DFT results

| Compound | Space group | System | Functional | Remark | Result |
|---|---|---|---|---|---|
| GaAlSb2 | P-4m2 | K at the Ga position (K_Ga), an ordered alloy | r2SCAN+rVV10 | - | distance from the K atom to its nearest neighbour, Sb (charge 0) 3.08 Å; displacement of the K atom from the lattice site (charge 0) 1.13 Å; distance from the K atom to its nearest neighbour, Sb (charge -2) 3.08 Å; displacement of the K atom from the lattice site (charge -2) 1.25 Å |
| Ge(111) with every top Ge atom bearing a single H | - | etch step (*Ge)GeH2Cl + H(g) → *Ge• + GeH3Cl(g) (H• breaking the last Ge-Ge back bond), 1.25 nm² cell | HSE06-D3(BJ)//r2SCAN+rVV10 | this method missed its lab check on barriers; semilocal DFT tends to lower or remove radicals' barriers | activation barrier (from the adsorbed state) 0.18 eV; transition-state energy (relative to the separated reactants) 0.17 eV; reverse barrier (from the adsorbed products) 1.28 eV; overall barrier (largest rise from any state to a later one, desorption included) 0.40 eV |
| amorphous multicomponent oxide with In, Ga and Zn cations in a mole ratio of 1:4:1 | - | O atom (neighbours Ga at 1.86 Å (which has 4 O), Ga at 1.92 Å (5 O), In at 2.09 Å (5 O)), defect-free, quenched sample 2, 1 eV broadening, energy scale calibrated to ZnO's measured peak | r2SCAN with a full core hole | not checked against measurements; a learned potential made the glass | peak cross-section of the O K-edge absorption (1st of 2 peaks) 0.79 Mb; peak cross-section of the O K-edge absorption (2nd of 2 peaks) 1.14 Mb |
| hydrogen-passivated silicon (111) surface | - | reaction GeH3(g) + H* → GeH4(g) (abstraction by a radical) at a surface Si atom, 1.15 nm² cell | r2SCAN+rVV10 | - | Ge-H distance at the transition state (a bond that the reaction forms) 2.21 Å; Si-H distance at the transition state (a bond that the reaction breaks) 1.56 Å; lower bound on the transition state's imaginary frequency 52 cm-1 |
| RhSi | Pnma | Br at a vacancy trap on the Rh sublattice, Br next to 6 Si and 1 Rh, including the vacancy's formation, Br taken from HBr with release of H2, removed Rh referred to the pure element | PBEsol on rescaled r2SCAN geometries | not checked against measurements | solution energy (without zero-point energy) 5.33 eV; solution energy (with zero-point energy from r2SCAN) 5.33 eV |
| amorphous Ga-Zn oxide (Ga:Zn = 1:1) | - | O atom (bonded to 2 Ga and 1 Zn; 2.85 Å from the defect) at an O vacancy holding two H (charge 0; as two H on metals; the missing O was bonded to 2 Ga and 1 Zn; nearest metals Ga at 1.8 Å, Zn at 2.0 Å, Zn at 3.0 Å, Zn at 3.1 Å and Ga at 3.2 Å) | r²SCAN | such values missed their lab check; a learned potential made the glass; includes a lasting rearrangement of the glass | quadrupole coupling C_Q of ¹⁷O 4.47 MHz; field-gradient asymmetry η 0.29 |
| wurtzite AlN | P63mc | defect pair of C at the N position and Li at the Al position (C_N–Li_Al), charge -2, spin 1/2, about C3v symmetry, nucleus: Al with 4 N at 1.83 to 1.91 Å, 4.88 Å from the atom with the most spin, mean of 3 alike | PBEsol on HSE06 geometries | - | quadrupole coupling eQVzz/h of ²⁷Al -5.41 MHz; net spin on the atom (in its Voronoi cell) 0.002 electrons |
| post-reactive complex in the gas-phase reaction of AlCl2F with HF to give AlClF2 and HCl | - | singlet | r2SCAN-D4//ωB97X-D3(BJ) | not checked against measurements | enthalpy at 298 K relative to the separated reactants -73.2 kJ/mol |
| wurtzite GaN | P63mc | defect pair of Ge at the Ga position and a vacant Ga site (Ge_Ga–Vac_Ga), net spin 3 μB at charge +1 and 2 μB at charge 0 | HISS | the spin is unsure; such values missed their lab check | emission width at 0 K (electron capture at charge +1) 0.43 eV; emission width at 0 K (hole capture at charge 0) 0.43 eV |
| amorphous In-Zn-O with In:Zn = 2:1 | - | Zn atom (bonded to 4 O; 2.34 Å from the defect) at an O vacancy with one H 3.7 Å away (charge -1; as H on metal; the missing O was bonded to 1 In and 2 Zn; the metals nearest to the vacant site are Zn at 1.7 Å, In at 1.8 Å, Zn at 1.8 Å, Zn at 3.0 Å and In at 3.4 Å) | HSE06 on r2SCAN geometries | such values missed their lab check; a learned potential made the glass; it may ionize in a larger cell; metals trap two of the electrons, and in HSE06 such forms are almost never as stable as charge +1 | quadrupole coupling C_Q of ⁶⁷Zn -29.8 MHz |
| bilayer of GaSe-type Ga2SSe (Se-Ga-Ga-S from the bottom) on HfS2 sliding from AbC AbbA to AbC BccB stacking | - | sites lettered from the bottom, anions in capitals, strained to a common lattice | HSE06-D3(BJ) on r2SCAN+rVV10 geometries | not checked against measurements | change in the electrostatic potential step (vacuum above minus below) -8.6 mV; switchable 2D polarization (half the magnitude of the change in the vertical dipole per area) 0.038 pC/m |
| reaction SiH3CH3* → CH3* + SiH3* on Si-terminated PtSi(011) (axes b < a < c) precovered with 15.8 Si per nm² | - | 1.58 nm² cell | r2SCAN+rVV10//rev-vdW-DF2 | the same calculation in rev-vdW-DF2 missed its lab check on clean surfaces' barriers; the surface itself rearranges; the layer rearranges into a lower form than its reference; the search may have missed a lower arrangement of the layer | reverse activation barrier from the separately adsorbed products 3.15 eV |
| Ge (Fd-3m) with Ti on 3.12% of the Ge sites (1.4×10²¹ cm⁻³) | - | periodic array of neutral dopants, at the undoped r2SCAN lattice, no spin-orbit coupling, conduction band edge taken at L | r²SCAN | not checked against measurements | mean energy of the Ti d level in the conduction band (above the valence band edge) 1.16 eV; bottom of the Ti d level in the conduction band (above the valence band edge) 0.57 eV; top of the Ti d level in the conduction band (above the valence band edge) 2.89 eV; filling of the Ti d level in the conduction band 0.0 %; share on Ti of the Ti d level in the conduction band 60 % |
| Al | Fm-3m | P–vacancy complex, P next to 12 Al | RPBE on rescaled r2SCAN geometries | not checked against measurements | binding energy of interstitial P to the vacancy (positive if they attract, without zero-point energy) 2.22 eV; binding energy of interstitial P to the vacancy (positive if they attract, with zero-point energy from r2SCAN) 2.26 eV |
| carbon diffusion in bulk face-centered cubic gold | - | - | r²SCAN | this method missed its lab check | activation energy including any defect formation 0.52 eV |
| RuSi | Pm-3m | Au at the Si position (Au_Si), rich limits set by the pure elements or spontaneous vacancies, ignoring other compounds | optB86b-vdW on r2SCAN geometries | not checked against measurements; may not be converged with the cell's size | solution energy (Ru-rich, Au from bulk Au) 1.96 eV; solution energy (Si-rich, Au from bulk Au) 2.57 eV |